Simulation summary

| Formula | Space group | Method | Density [g/cm³] | Mean distance to the nearest neighbour [Å] | Lattice constant a [Å] | Lattice constant c [Å] | Mean distance from the W site to its 6 nearest neighbours [Å] |
|---|---|---|---|---|---|---|---|
| W3Ta2Ge | R-3m, rhombohedral | DFT-r2SCAN | 16.30 | 2.753 | 5.211 | 12.81 | 2.608 |